When the neutral point defect Cd_{i} in tetragonal CdHgZn6Se8 [P-42m, tetragonal] (32-atom supercell, elemental reference states) is calculated with DFT-HSE06 (remark: doubtful: it includes the strain energy of another functional's geometry), the formation energy E_f is 2.55 eV. When the neutral point defect Sc_{Ta} in monoclinic ScHf2TaC4 [P2/m, monoclinic] (32-atom supercell, elemental reference states) is calculated with AM05 (remark: doubtful: it includes the strain energy of another functional's geometry), the formation energy E_f is 1.28 eV. We ran OFR2 on the neutral point defect V_{Ge} (site 3 of 7) in monoclinic SnGe7Se7Te [Pm, monoclinic] (32-atom supercell, elemental reference states) (remark: doubtful: it includes the strain energy of another functional's geometry) and found that its formation energy E_f is 1.26 eV. When the neutral point defect Ta_{Al} in hexagonal Ta3AlB8 [P6/mmm, hexagonal] (48-atom supercell, elemental reference states) is calculated with DFT-r2SCAN, the formation energy E_f is -1.53 eV. When the neutral point defect V_{Zr} (next to 3 C and 3 N) in triclinic Zr7C2N5 [P-1, triclinic] (28-atom supercell, elemental reference states) is calculated with DFT-HSE06 (remark: doubtful: it includes the strain energy of another functional's geometry), the formation energy E_f is 5.31 eV. When the neutral point defect V_{Y} (next to 2 As, 1 Sb and 3 Se) in monoclinic Y4SbAsSe2 [P2/m, monoclinic] (32-atom supercell, elemental reference states) is calculated with DFT-PBEsol, the formation energy E_f is 2.68 eV. We ran MS-B86bl on the neutral point defect V_{N} in trigonal Th2NAsO [P3m1, trigonal] (30-atom supercell, elemental reference states) (remark: doubtful: it includes the strain energy of another functional's geometry) and found that its formation energy E_f is 3.33 eV. When a neutral Ca vacancy in Ca2Pt3PdGe4 [P-4m2] (30-atom cell, from the pure elements) is calculated with DFT-r2SCAN (remark: doubtful), the formation energy E_f is 3.63 eV. When a neutral V vacancy in MgVSiO5 [Cc] (32-atom cell, from the pure elements) is calculated with DFT-r2SCAN, the formation energy E_f is 9.27 eV. When the neutral point defect Al_{Ga} (site 2 of 4) in triclinic Ga4Al2As5Sb [P1, triclinic] (24-atom supercell, elemental reference states) is calculated with MACE-MPA-0 (machine-learned potential), the formation energy E_f is -0.28 eV. We ran DFT (LDA) on a neutral O vacancy (next to 2 Al and 2 Zr) in Al4ZrTiO10 [Amm2] (48-atom cell, from the pure elements) (remark: doubtful: it includes the strain energy of another functional's geometry) and found that its formation energy E_f is 6.97 eV. When the neutral point defect Cu_{Ge} in hexagonal CuTiGe [P6_3mc, hexagonal] (36-atom supercell, elemental reference states) is calculated with DFT-HSE06 (remark: doubtful: it includes the strain energy of another functional's geometry), the formation energy E_f is 1.14 eV.